Calculated properties

## tantalum tungsten silicide (Ta2WSi2) (No. 127), (1 0 0) surface, film 13.1 angstroms in thickness
optB88-vdW results
density of states within about 0.2 eV of the Fermi level: 0.416 states/eV per atom

## Y3Sb2S (No. 164)
r²SCAN+rVV10 results
density of states within about 0.2 eV of the Fermi level: 0.272 states/eV per atom

## Cu-In compound Cu3In2 (No. 164), (0001) surface, film 16.1 angstroms in thickness
HSE06 results
density of states within about 0.2 eV of the Fermi level: 0.269 states/eV per atom

## IrRh2Ni2Al5 (R3m), (11-20) surface, 8.3 Å film
PBEsol results
density of states within about 0.2 eV of the Fermi level: 0.443 states/eV per atom